formula	symmetry	case	theory	remark	common logarithm of the vacancy content per matrix atom that puts half of the H in H–vacancy complexes at 100 °C	common logarithm of the vacancy content per matrix atom that puts half of the H in H–vacancy complexes at 400 °C	common logarithm of the vacancy content per matrix atom that puts half of the H in H–vacancy complexes at 800 °C
RuSi	Pm$\bar{3}$m, cubic	H bound to the Si vacancy	r2SCAN	not checked against measurements	-17.7	-10.1	-6.6
AlSc	Pm$\bar{3}$m, cubic	H bound to the Al vacancy	PBEsol on rescaled r2SCAN geometries	not checked against measurements	-8.5	-5.0	-3.3